First-principles data

r2SCAN+rVV10 run on monoclinic PSb2SeY4 (P2/m) finished: nearest neighbours (Y–P) = 2.86 Å, nearest neighbours (Y–Se) = 2.94 Å, nearest neighbours (Y–Sb) = 3.00 Å